r²SCAN+rVV10 gives HgVO3 (P-1) a formation energy of -1.9 eV per atom.